At the r²SCAN+rVV10 level, SrFeO$_6$I (space group P312) (remark: not the ground state) shows a maximum local spin moment of 4.054 Bohr magnetons.
According to DFT-r2SCAN, V$_2$Si$_2$O$_7$ (space group Fd$\bar{3}$m) has a maximum local spin moment of 1.687 Bohr magnetons.
According to TASK, Mo$_\text{Cr}$ (site 3 of 3) in Ba$_5$Cr$_5$O$_{14}$ (space group P$\bar{3}$m1) (substituted fraction x = 1/5) (remark: not the ground state) has a maximum local spin moment of 3.053 Bohr magnetons.
At the DFT-r2SCAN level, Hf$_\text{Ca}$ in scheelite CaWO$_4$ (x_Hf = 10%) (remark: doubtful: differences from other cells or methods may come from unequal k-meshes, smearings or other settings) shows a maximum local spin moment of 0.183 Bohr magnetons.
According to HSE03, FeCo$_2$InN (space group P4/mmm) has a maximum local spin moment of 2.448 Bohr magnetons.
At the HSEsol level, the (100) surface of SrFeB (space group P4/nmm) (3.7 Å film) (remark: doubtful) shows a maximum local spin moment of 2.159 Bohr magnetons.
According to DFT-HSE06, Sr$_3$Ru$_2$O$_7$ (space group Ccce) has a maximum local spin moment of 1.302 Bohr magnetons.
According to DFT-PBEsol, the (001) surface of CaRuO3 (space group Pnma) (7.9 Å film) (remark: doubtful: the result may have an error that comes from the set-up or the analysis) has a maximum local spin moment of 1.026 Bohr magnetons.
According to HSEsol, alpha-Fe$_2$O$_3$ has a maximum local spin moment of 4.169 Bohr magnetons. As measured, it has an ordered moment of 4.9 μB (α, for Fe).
According to DFT-r2SCAN, CrRuFeGe (space group R3m) (remark: doubtful) has a maximum local spin moment of 2.308 Bohr magnetons.
At the DFT-PBEsol level, Zn$_2$Cr$_3$AlSe$_8$ (space group R$\bar{3}$m) shows a maximum local spin moment of 2.879 Bohr magnetons.
At the DFT-r2SCAN level, the Co$_4$InO$_8$ (001) surface (space group F$\bar{4}$3m) (d$_{slab}$ = 4.1 Å) shows a maximum local spin moment of 0.177 Bohr magnetons.
According to DFT-PBEsol, EuMoO$_4$ (space group C2/c) has a maximum local spin moment of 6.540 Bohr magnetons.
At the HSEsol level, a (110) surface slab of Cs$_2$TlMnCl$_6$ (thickness t ≈ 8 Å (ordered-cell indices)) shows a maximum local spin moment of 3.788 Bohr magnetons.
According to DFT-r2SCAN, Lu$_\text{Ta}$ in wolframite-type GaTaO$_4$ (substituted fraction x = 1/8) has a maximum local spin moment of 0.576 Bohr magnetons.
According to DFT-PBEsol, the MnAu$_3$ (0001) surface (space group P6$_3$/mmc) (d$_{slab}$ = 7.0 Å) (remark: not the ground state) has a maximum local spin moment of 4.308 Bohr magnetons.
At the DFT-HSE06 level, Si$_\text{Se}$ in Bi$_2$O$_2$Se (space group I4/mmm) (substituted fraction x = 1/5) (remark: doubtful: two programs disagree under PBEsol) shows a maximum local spin moment of 0.938 Bohr magnetons.
At the AM05 level, Ni$_\text{Fe}$ in monoclinic FeAsO$_4$ (substituted fraction x = 1/8) (remark: not the ground state) shows a maximum local spin moment of 3.941 Bohr magnetons.
According to DFT-PBEsol, the Ca$_2$CrNbO$_6$ (010) surface (space group P2$_1$/c) (d$_{slab}$ = 11.0 Å) (remark: not the ground state) has a maximum local spin moment of 2.362 Bohr magnetons.
According to r²SCAN+D3(BJ), neutral Vac$_\text{P}$ (site 1 of 4) in In$_5$Ga$_3$P$_4$As$_4$ (space group R3m) (supercell size: 48 atoms) has a maximum local spin moment of 0.089 Bohr magnetons.
At the HSE12s level, the NaCoNi$_2$O$_6$ (010) surface (space group C2/m) (d$_{slab}$ = 12.5 Å) shows a maximum local spin moment of 1.171 Bohr magnetons.
According to r²SCAN+rVV10, the K$_2$MnCl$_4$Br$_2$ (101) surface (space group I4/mmm) (d$_{slab}$ = 17.0 Å) has a maximum local spin moment of 3.063 Bohr magnetons.
At the Hartree-Fock level, Rb$_2$OsF$_2$Br$_4$ (space group C2/m) shows a maximum local spin moment of 1.391 Bohr magnetons.
According to DFT-HSE06, the (100) surface of Ca2CuFeO3S (space group P4/nmm) (5.6 Å film) has a maximum local spin moment of 3.964 Bohr magnetons.